Sb-substituted polar orthorhombic Hf0.5Zr0.5O2 with Sb on 12.5% of cation sites and 3.12% of the O sites vacant to compensate it, cell and ions relaxed to zero stress, single Hf14Zr14Sb4O62 SQS cell, single-domain state, 1 along the long axis, 3 along P measured from the fluorite phase | DFT-LDA (remark: not checked against measurements) | piezoelectric coefficient e31 -1.38 C/m2 | piezoelectric coefficient e32 -1.49 C/m2 | piezoelectric coefficient e15 -0.38 C/m2 | piezoelectric coefficient e24 0.76 C/m2
amorphous InGaZnO4 (cooled at 270 K/ps), O atom (bonded to 3 In and 1 Ga; 3.03 Å from the defect) at an O vacancy holding one H (charge -1; as H on metal; the missing O was bonded to 2 In and 1 Ga; nearest metals Zn at 1.7 Å, In at 2.0 Å, In at 2.5 Å, Zn at 3.0 Å and Ga at 3.5 Å) | LAK on r2SCAN geometries (remark: such values missed their lab check; a learned potential made the glass; it may ionize in a larger cell; metals trap two of the electrons, and in HSE06 such forms are almost never as stable as charge +1) | C_Q (e²qQ/h) of ¹⁷O -2.31 MHz